Simulation summary

We ran GGA-PBEsol on CrFeAs2 (space group Pmc2_1) (remark: doubtful) and found that its density of electronic states g(E) within roughly 0.2 eV on either side of the Fermi level is 0.576 states/eV per atom and its spin polarisation near the Fermi level is -37.66 %.
We ran r²SCAN on the (001) facet of VNbSe4 (space group P2_1/c) (slab thickness = 8.6 Å) and found that its density of electronic states g(E) within roughly 0.2 eV on either side of the Fermi level is 0.394 states/eV per atom, its spin polarisation near the Fermi level is 23.28 % and its maximum atom-resolved spin moment is 1.549 Bohr magnetons.
We ran WC on a (0001)-cut slab of Mg3Cd (around 10 angstroms thick, outermost cadmium swapped out for gold) (remark: doubtful) and found that its density of electronic states g(E) within roughly 0.2 eV on either side of the Fermi level is 0.394 states/eV per atom.
We ran GGA-PBEsol on the (101) surface of BaCo2As2 (space group I4/mmm) (3.7 Å film) and found that its density of electronic states g(E) within roughly 0.2 eV on either side of the Fermi level is 1.054 states/eV per atom, its spin polarisation near the Fermi level is -60.47 % and its maximum atom-resolved spin moment is 0.838 Bohr magnetons.
We ran GGA-PBE on the (010) surface of ZrTi7N4 (space group Amm2) (10.5 Å film) and found that its density of electronic states g(E) within roughly 0.2 eV on either side of the Fermi level is 0.828 states/eV per atom.
We ran GGA-PBE on a (111)-cut slab of Pt (around 9 angstroms thick, outermost platinum swapped out for rhodium) and found that its density of electronic states g(E) within roughly 0.2 eV on either side of the Fermi level is 1.983 states/eV per atom, its spin polarisation near the Fermi level is -0.10 % and its maximum atom-resolved spin moment is 0.715 Bohr magnetons.
We ran GGA-PBEsol on the (10-10) surface of AuCuSn2 (space group P-3m1) (7.3 Å film) (remark: doubtful) and found that its density of electronic states g(E) within roughly 0.2 eV on either side of the Fermi level is 0.545 states/eV per atom.
When the (0001) facet of hcp Ag (slab thickness = 9.7 Å) is calculated with GGA-PBE, the density of electronic states g(E) within roughly 0.2 eV on either side of the Fermi level is 0.309 states/eV per atom.
We ran GGA-PBE on a (010)-cut slab of NbV (slab thickness ca. 14 Å, Miller indices {110} referred to the underlying cubic lattice) and found that its density of electronic states g(E) within roughly 0.2 eV on either side of the Fermi level is 1.458 states/eV per atom.
We ran GGA-PBE on the (110) surface of PdNiGeSi (space group Pmm2) (7.0 Å film) and found that its density of electronic states g(E) within roughly 0.2 eV on either side of the Fermi level is 0.371 states/eV per atom.
When LuNiZnIn (space group F-43m) is calculated with WC, the density of electronic states g(E) within roughly 0.2 eV on either side of the Fermi level is 0.466 states/eV per atom and the mean Fermi velocity ⟨vF⟩ is 5.092 10⁵ m/s.
We ran DFT-LDA on half-Heusler MgPtSb and found that its density of electronic states g(E) within roughly 0.2 eV on either side of the Fermi level is 0.425 states/eV per atom and its mean Fermi velocity ⟨vF⟩ is 7.668 10⁵ m/s.
We ran GGA-PBEsol on a (001)-cut slab of MgFe2O3 (ca. 13 Å thick) and found that its density of electronic states g(E) within roughly 0.2 eV on either side of the Fermi level is 0.535 states/eV per atom, its spin polarisation near the Fermi level is -86.18 % and its maximum atom-resolved spin moment is 3.552 Bohr magnetons.
When the (11-20) facet of AgInSn (space group P3m1) (slab thickness = 8.7 Å) is calculated with r²SCAN, the density of electronic states g(E) within roughly 0.2 eV on either side of the Fermi level is 0.319 states/eV per atom.
When the (0001) facet of hexagonal TaSi2 (slab thickness = 10.9 Å) is calculated with GGA-PBE, the density of electronic states g(E) within roughly 0.2 eV on either side of the Fermi level is 0.715 states/eV per atom.
When the (110) facet of HfTiSi4 (space group F222) (slab thickness = 8.5 Å) is calculated with GGA-PBEsol, the density of electronic states g(E) within roughly 0.2 eV on either side of the Fermi level is 0.592 states/eV per atom.
We ran GGA-PBEsol on a (11-20)-cut slab of TiTaC (ca. 9 Å thick) and found that its density of electronic states g(E) within roughly 0.2 eV on either side of the Fermi level is 0.773 states/eV per atom.
We ran r2SCAN+SOC on a (100)-cut slab of IrO2 (around 9 angstroms thick, outermost oxygen swapped out for sulfur) and found that its density of electronic states g(E) within roughly 0.2 eV on either side of the Fermi level is 0.549 states/eV per atom.
When the (010) facet of PbSi2Ge3 (space group Imm2) (slab thickness = 6.1 Å) is calculated with r²SCAN, the density of electronic states g(E) within roughly 0.2 eV on either side of the Fermi level is 0.249 states/eV per atom.
We ran r²SCAN on Ru2GeSi (space group P4/mmm) and found that its density of electronic states g(E) within roughly 0.2 eV on either side of the Fermi level is 0.149 states/eV per atom.
We ran GGA-PBE on the (110) surface of Cu (space group Fm-3m) (8.8 Å film) and found that its density of electronic states g(E) within roughly 0.2 eV on either side of the Fermi level is 0.284 states/eV per atom.
We ran GGA-PBEsol on the (10-10) facet of Ti2CO (space group R-3m) (slab thickness = 3.5 Å) and found that its density of electronic states g(E) within roughly 0.2 eV on either side of the Fermi level is 0.654 states/eV per atom.
When the (100) facet of WMo3 (space group C2/m) (slab thickness = 8.9 Å) is calculated with r²SCAN (remark: doubtful), the density of electronic states g(E) within roughly 0.2 eV on either side of the Fermi level is 0.793 states/eV per atom.
When the (110) facet of AgCuNiSn (space group F-43m) (slab thickness = 6.7 Å) is calculated with GGA-PBE (remark: doubtful), the density of electronic states g(E) within roughly 0.2 eV on either side of the Fermi level is 0.517 states/eV per atom.